First-principles data

formula; symmetry; case; method; anharmonicity score at 300 K for classical nuclei from SCPH with an ML potential
As₄Sr₅; #64; temperature: 300; PET-OMAD, anharmonic (SCPH), on a structure that the potential relaxed and DFT didn't; 0.24